Calculated properties

CoO₂, atomically thin sheet, bilayer, parallel stacking, O over Co by r2SCAN+rVV10 => mean density of states in a window of roughly ±0.2 eV centred on E_F 0.657 states/eV per atom, spin polarization near the Fermi level -99.42 %, maximum site-projected spin moment 0.725 μB
KAlF₄ (space group I4̄m2) by r2SCAN => hole eff. mass (directional harmonic avg.) 3.576 m₀
LaThAg₄ (space group P6/mmm), superlattice with 1/1 periodicity by r2SCAN => c33 68.92 GPa, c44 24.47 GPa, isotropic Poisson ratio (VRH) 0.347, v_L (polycrystal) 3.278 km s⁻¹, polycrystalline transverse sound velocity 1.587 km s⁻¹, θ_D from elastic constants 184.9 K
Zr2S2SeTe (space group P3m1) by LDA => calculated E_gap 0.00 eV
CoCuP4 (space group P-1) by PBEsol => mean density of states in a window of roughly ±0.4 eV centred on E_F 0.224 states/eV per atom
Hf3ZrC2N2 (space group Pm) by PBEsol => formation enthalpy -1.55 eV per atom
Cd₂PCl (space group P3m1) by PET-MAD-S 1.6 (machine-learned potential) => compression modulus 33 GPa
BiSbSe2Te, sheet, two layers, turned 180°, Se over Sb by LDA => electron affinity (EA) 5.04 eV